Calculated properties

We ran r2SCAN on fcc Cu symmetric tilt Σ5 (310)/[001] GB with W solute (solute on the Cu site 2.7 Å away from the interface plane, boundary area of 0.81 nm² per solute atom) (remark: this method missed its lab check) and found that its energy change on moving the solute from a substitutional site in bulk Cu to the segregation site is -0.24 eV.